{"formula": "trigonal LaScPd2Ga2", "sg": "P-3m1, trigonal", "xc": "r²SCAN", "density of states within about 0.2 eV of the Fermi level [states/eV per atom]": 0.689}
{"formula": "tetragonal ordered SnAs0.8P0.2", "sg": "I4/mmm, tetragonal", "case": "(100) surface plane, 6.0 Å thin film", "xc": "HSE06", "remark": "doubtful: it includes the strain energy of another functional's geometry", "surface energy [J/m2]": 0.60}
{"formula": "cubic Ca4H3F5", "sg": "P-43m, cubic", "xc": "PBEsol+D3", "longitudinal speed of sound in a polycrystal [km/s]": 6.604, "transverse speed of sound in a polycrystal [km/s]": 3.731, "elastic Debye temperature [K]": 525.3}
{"formula": "orthorhombic sodium thioarsenate (Na3AsS4)", "sg": "Pmn2_1, orthorhombic", "xc": "revTPSS", "calculated band gap [eV]": 2.61}
{"formula": "monoclinic In6AlSb7", "sg": "Cm, monoclinic", "case": "Ge on the In site (Ge_In) (site 4 of 6), sublattice concentration 1/18", "xc": "HSE06", "remark": "doubtful: it includes the strain energy of another functional's geometry", "substitution energy [eV]": 1.34}
{"formula": "Ti2Cr", "sg": "I4/mmm", "case": "(101) surface, 11.6 Å film", "xc": "r2SCAN+rVV10", "calculated band gap [eV]": 0.00}
{"formula": "Mg3Rh3Bi", "sg": "R-3m", "case": "As substituting for Bi, 1 in 4", "xc": "r2SCAN+rVV10", "density of states within about 0.4 eV of the Fermi level [states/eV per atom]": 0.412}
{"formula": "monoclinic Cs2BaCd2O4", "sg": "C2/m, monoclinic", "case": "(010) surface plane, 7.9 Å thin film", "xc": "SCAN+rVV10", "ionization potential [eV]": 3.65}
{"formula": "GeSb4STe6", "sg": "P-3m1", "case": "Hf substituting for Sb (next to 6 Te), 1 in 12", "xc": "BLYP", "remark": "doubtful: it includes the strain energy of another functional's geometry", "substitution energy [eV]": -1.54}
{"formula": "tetragonal NbSi4C5", "sg": "I-4m2, tetragonal", "xc": "GFN1-xTB (tight binding)", "density of states within about 0.4 eV of the Fermi level [states/eV per atom]": 0.345}
{"formula": "tetragonal ScAsTe", "sg": "P4/nmm, tetragonal", "case": "Si on the As site (Si_As), sublattice concentration 1/8", "xc": "r²SCAN", "lattice constant a [Å]": 3.891, "lattice constant c [Å]": 8.808, "mean distance from the doped site to its 8 nearest neighbours [Å]": 2.801, "change in volume per atom [%]": -0.647}
{"formula": "cubic TaMnCoGa", "sg": "F-43m, cubic", "case": "Fe on the Co site (Fe_Co), sublattice concentration 1/8", "xc": "GAM", "calculated gap between filled and empty levels [eV]": 0.000}
{"formula": "orthorhombic calcium orthostannate (Ca2SnO4)", "sg": "Pbam, orthorhombic", "case": "Rh on the Ca site (Rh_Ca), sublattice concentration 1/8", "xc": "PBEsol", "lattice constant a [Å]": 5.705, "lattice constant b [Å]": 9.639, "lattice constant c [Å]": 3.252, "mean distance from the doped site to its 7 nearest neighbours [Å]": 2.393, "change in volume per atom [%]": -1.062}
{"formula": "tetragonal Cr2Co5NiS8", "sg": "I-4m2, tetragonal", "xc": "PET-OMat-S (machine-learned potential)", "volume [Å³/atom]": 17.1}
{"formula": "orthorhombic TeSeO4", "sg": "Pmc2_1, orthorhombic", "xc": "G0W0+BSE", "median energy of the optical transitions [eV]": 6.759}
{"formula": "Ca3BiO6", "sg": "R-3", "case": "neutral Bi vacancy (site 2 of 2), 40-atom cell", "xc": "r²SCAN", "density of states within about 0.4 eV of the Fermi level [states/eV per atom]": 0.183}
{"formula": "hexagonal ordered W0.5Mo0.5Se2", "sg": "P-6m2, hexagonal", "case": "Fe on the W site (Fe_W), sublattice concentration 1/4", "xc": "rVV10", "net spin moment of the cell [μB]": 2, "largest spin moment on one atom [μB]": 1.981}
{"formula": "monoclinic Sc4GeTe4", "sg": "C2/m, monoclinic", "case": "(110) surface plane, 3.8 Å thin film", "xc": "PBEsol", "ionization potential [eV]": 4.62}
{"formula": "tetragonal LaAg2SnGe", "sg": "I4mm, tetragonal", "case": "(100) surface plane, 6.6 Å thin film", "xc": "PBEsol", "density of states within about 0.2 eV of the Fermi level [states/eV per atom]": 0.549}
{"formula": "orthorhombic La2ZrO5", "sg": "Cmcm, orthorhombic", "xc": "HSE06", "calculated widest gap near the Fermi level [eV]": 5.129, "calculated gap between filled and empty levels [eV]": 5.129}
{"formula": "monoclinic Sr3Au2Pb4", "sg": "C2/m, monoclinic", "xc": "SOGGA", "volume [Å³/atom]": 29.2}
{"formula": "Hf3Co2Cu", "sg": "P4/mmm", "case": "(110) surface, 6.7 Å film", "xc": "PBEsol", "density of states within about 0.2 eV of the Fermi level [states/eV per atom]": 0.834}
{"formula": "AgAlTe2", "sg": "I-42d", "case": "Cl substituting for Te, 1 in 16", "xc": "LDA", "remark": "doubtful: it includes the strain energy of another functional's geometry", "substitution energy [eV]": 0.50}
{"formula": "monoclinic BaCa3La2N4", "sg": "Pm, monoclinic", "xc": "PET-OMat-S (machine-learned potential)", "remark": "doubtful: it includes the strain energy of another functional's geometry", "formation energy [eV/atom]": -0.94}